Calculated properties

DFT (r2SCAN) run on La₃Ga₅O₁₂ (100) surface in Ia3̄d, cubic finished: surface energy = 1.29 J/m2